Simulation summary

HSEsol run on Sn3Pd2PtY3 [P-62m] finished: N(E) within ~0.2 eV of EF = 0.274 states/eV per atom
DFT-r2SCAN run on Au2LaCa2(100) slab [P4/mbm], 11.8 Å film (remark: doubtful) finished: N(E) within ~0.2 eV of EF = 0.721 states/eV per atom
HSEsol run on Pd12W(001) slab [Im-3], 11.0 Å film finished: N(E) within ~0.2 eV of EF = 0.473 states/eV per atom
DFT-PBEsol run on Al5FeRu4 [P4/mmm] finished: N(E) within ~0.2 eV of EF = 0.838 states/eV per atom, spin polarization around the Fermi energy = -16.49 %, Hill shear modulus = 111.0 GPa, VRH-averaged elastic modulus E = 282.4 GPa, C11 = 312.3 GPa, C12 = 144.9 GPa
DFT-PBEsol run on Mo2CoB2, (100) film, about 11 Å thick, with Ni for the outermost Co finished: N(E) within ~0.2 eV of EF = 0.655 states/eV per atom
optB88-vdW run on Ti4C2O(001) slab [C2/m], 4.6 Å film finished: N(E) within ~0.2 eV of EF = 0.724 states/eV per atom
HISS run on IrLaGe2 [Cmcm] finished: N(E) within ~0.2 eV of EF = 0.387 states/eV per atom
r2SCAN+SOC run on NbTaGe(001) slab [Pnma], 8.4 Å film finished: N(E) within ~0.2 eV of EF = 0.546 states/eV per atom
DFT-PBEsol run on HfZrAsP [R3m], (11-20) surface, 5.5 Å film finished: N(E) within ~0.2 eV of EF = 0.535 states/eV per atom
HISS run on PuRh3 [Pm-3m] finished: N(E) within ~0.2 eV of EF = 1.528 states/eV per atom, mean Fermi velocity ⟨vF⟩ = 2.963 10⁵ m/s
HISS run on Zn4La(100) slab [Cmcm], 12.5 Å film (remark: doubtful) finished: N(E) within ~0.2 eV of EF = 0.460 states/eV per atom
r2SCAN+D4 run on Zn4Ag(110) slab [C2/m], 10.5 Å film finished: N(E) within ~0.2 eV of EF = 0.279 states/eV per atom
DFT-HSE06 run on Li2MgIn [Fm-3m], (110) surface, 7.0 Å film finished: N(E) within ~0.2 eV of EF = 0.392 states/eV per atom
DFT-HSE06 run on CuNi3Fe2(101) slab [P4/mmm], 12.1 Å film finished: N(E) within ~0.2 eV of EF = 0.356 states/eV per atom, spin polarization around the Fermi energy = -39.98 %, max. atomic spin moment ms = 3.366 Bohr magnetons
r2SCAN+SOC run on AgPd3Te(010) slab [P21/m], 7.1 Å film finished: N(E) within ~0.2 eV of EF = 0.505 states/eV per atom
DFT-HSE06 run on CoTa2Si2(100) slab [C2/m], 16.8 Å film finished: N(E) within ~0.2 eV of EF = 0.324 states/eV per atom